DFT results

According to r²SCAN+rVV10, a shorted capacitor of polar (Pca21) ZrO2 (001) between Co-ended CoSi2(001) electrodes (8 cation planes thick, fluorite-type CoSi2 strained to fit the film, abrupt single-domain model, polarization counted from cubic fluorite, polarized from bottom to top, with one O moved from the film's outermost layer into the electrode at the bottom interface, one per 53 Å², neutral cell, planes counted from the interface that the polarization points away from) (remark: not checked against measurements) has an out-of-plane polar cation-anion offset in cation plane 2 of 0.42 Å, an out-of-plane polar cation-anion offset in cation plane 3 of 0.39 Å, an out-of-plane polar cation-anion offset in cation plane 4 of 0.39 Å, an out-of-plane polar cation-anion offset in cation plane 5 of 0.39 Å, an out-of-plane polar cation-anion offset in cation plane 6 of 0.41 Å and an out-of-plane polar cation-anion offset in cation plane 7 of 0.42 Å. At the r²SCAN+rVV10 level, a ferroelectric Pca2_1 Hf0.5Zr0.5O2(001) film sandwiched between W(110) electrodes under short-circuit conditions (8 cation planes thick, ordered alloy, bcc W strained to fit the film, abrupt single-domain model, polarization counted from cubic fluorite, with Ti in place of the metal of the electrode's first plane at its top interface, polarized toward the top interface, planes counted from the interface that the polarization points away from) (remark: not checked against measurements) shows an out-of-plane polar cation-anion offset in cation plane 2 of 0.22 Å, an out-of-plane polar cation-anion offset in cation plane 3 of 0.23 Å, an out-of-plane polar cation-anion offset in cation plane 4 of 0.24 Å, an out-of-plane polar cation-anion offset in cation plane 5 of 0.24 Å, an out-of-plane polar cation-anion offset in cation plane 6 of 0.23 Å and an out-of-plane polar cation-anion offset in cation plane 7 of 0.22 Å. At the r²SCAN+rVV10 level, a shorted capacitor of polar (Pca21) ZrO2 (001) between Ti-ended TiN(111) electrodes (8 cation planes thick, rock-salt TiN strained to fit the film, abrupt single-domain model, polarization counted from cubic fluorite, with 1/2 F added for each outermost cation at its top interface, polarized away from the top interface, planes counted from the interface that the polarization points away from) (remark: not checked against measurements) shows an out-of-plane polar cation-anion offset in cation plane 2 of 0.25 Å, an out-of-plane polar cation-anion offset in cation plane 3 of 0.26 Å, an out-of-plane polar cation-anion offset in cation plane 4 of 0.26 Å, an out-of-plane polar cation-anion offset in cation plane 5 of 0.26 Å, an out-of-plane polar cation-anion offset in cation plane 6 of 0.25 Å and an out-of-plane polar cation-anion offset in cation plane 7 of 0.23 Å.